Simulation summary

formula, symmetry, case, functional, result, lab value
D03 Fe3Ga, Fm-3m, -, PBEsol+SOC, electronic density of states near the Fermi level (within about 0.2 eV) 0.820 states/eV per atom; maximum spin magnetic moment on a single atom 2.366 μ_B; largest single-atom μ_orb (magnitude) 0.067 μ_B, "ordered moment = 2.18 μB (for Fe, 298 K, site D)"
Pr3Sn, Pm-3m, -, DFT (PBEsol), electronic density of states near the Fermi level (within about 0.2 eV) 5.852 states/eV per atom; mean magnitude of the group velocity on the Fermi surface 0.660 10⁵ m/s; near-EF spin polarization 84.47 %; maximum spin magnetic moment on a single atom 2.171 μ_B, -
Au5Li4, I4/mmm, -, DFT (PBEsol), electronic density of states near the Fermi level (within about 0.2 eV) 0.334 states/eV per atom, -
MgRh6Pt, C2/m, -, rMS-RPBEl, electronic density of states near the Fermi level (within about 0.2 eV) 1.098 states/eV per atom, -
Sc4Ag2HgAl, R-3m, fixed Sc4Ag2ZnAl cell, MS-PBEl, electronic density of states near the Fermi level (within about 0.2 eV) 0.676 states/eV per atom, -
A15 Ta, -, -, HSEsol, electronic density of states near the Fermi level (within about 0.2 eV) 0.352 states/eV per atom, -
CoNi3Se4, P-43m, (110)-plane biaxial strain: -1.5%, DFT-LDA, electronic density of states near the Fermi level (within about 0.2 eV) 0.852 states/eV per atom; near-EF spin polarization 17.41 %; maximum spin magnetic moment on a single atom 0.732 μ_B; magnetocrystalline anisotropy per atom (positive favours an easy axis over an easy plane) 0.001 meV atom⁻¹; magnetocrystalline anisotropy energy density (positive for an easy axis) 0.008 MJ/m³; orbital contribution to the magnetic moment of the most magnetic element 0.029 μ_B, -
K2BaIrO5, Immm, at 6 GPa, DFT (PBEsol), electronic density of states near the Fermi level (within about 0.2 eV) 0.605 states/eV per atom, -
Ta5AgIn4, P4/mmm, -, LAK, electronic density of states near the Fermi level (within about 0.2 eV) 0.513 states/eV per atom, -
LaPtGa2, Cmmm, -4.5% biaxial strain in the (010) plane, rMS-RPBEl, electronic density of states near the Fermi level (within about 0.2 eV) 0.544 states/eV per atom; ΔE vs. the undeformed cell 51.00 meV atom⁻¹; ⟨σ∥⟩ (tension positive) -8.425 GPa, -
C40 VSi2, P6222, -, optB88-vdW, electronic density of states near the Fermi level (within about 0.2 eV) 0.571 states/eV per atom, -
Ru2B3, P63/mmc, sheared by +2.25% between the [11-20] and [0001] axes, OFR2, electronic density of states near the Fermi level (within about 0.2 eV) 0.203 states/eV per atom, -
NiGeOS, P4/nmm, -, DFT-LDA, electronic density of states near the Fermi level (within about 0.2 eV) 0.462 states/eV per atom, -
Zr6C3N, C2, -, r2SCAN+SOC, electronic density of states near the Fermi level (within about 0.2 eV) 0.438 states/eV per atom, -
MoCo4Al5, P4/mmm, -, DFT-LDA, electronic density of states near the Fermi level (within about 0.2 eV) 0.664 states/eV per atom, -
Ba6InAu, I4/mmm, -, DFT (PBEsol), electronic density of states near the Fermi level (within about 0.2 eV) 1.079 states/eV per atom, -
Nb2AuC, P63/mmc, "+3% (11-20) biaxial strain, out-of-plane dimension fixed", vdW-DF2, electronic density of states near the Fermi level (within about 0.2 eV) 0.590 states/eV per atom, -
Hf4NbN4, I4/m, -, rVV10, electronic density of states near the Fermi level (within about 0.2 eV) 0.329 states/eV per atom, -
HfZr2CoNi2Al3, Amm2, (001)-plane biaxial strain: -1%, DFT (PBEsol), electronic density of states near the Fermi level (within about 0.2 eV) 0.678 states/eV per atom; ΔE vs. the undeformed cell 2.161 meV atom⁻¹; ⟨σ∥⟩ (tension positive) -2.254 GPa, -
LuPtC2, P4/nmm, -, r2SCAN meta-GGA, electronic density of states near the Fermi level (within about 0.2 eV) 0.244 states/eV per atom, -
CoIrAgCu, Pmm2, -, r2SCAN+rVV10, electronic density of states near the Fermi level (within about 0.2 eV) 0.617 states/eV per atom; mean magnitude of the group velocity on the Fermi surface 4.516 10⁵ m/s; near-EF spin polarization -23.86 %; maximum spin magnetic moment on a single atom 2.083 μ_B, -
Cr6AlP, Pm-3, -, r2SCAN+rVV10, electronic density of states near the Fermi level (within about 0.2 eV) 0.614 states/eV per atom, -
TaN, P-62m, sheared by +2.4% between the [1-100] and [11-20] axes, mBEEF, electronic density of states near the Fermi level (within about 0.2 eV) 0.096 states/eV per atom, -
Mo2TaV3C4, P-3m1, -, DFT (PBEsol), electronic density of states near the Fermi level (within about 0.2 eV) 0.609 states/eV per atom, -